compound & space group & theory & result \\
\hline
MgIr₄ & #87 & GGA-PBEsol & calculated band gap 0.00 eV \\
EuCoGe₃ & #107 & r²SCAN & net magnetic moment μ 1.33 μB/atom \\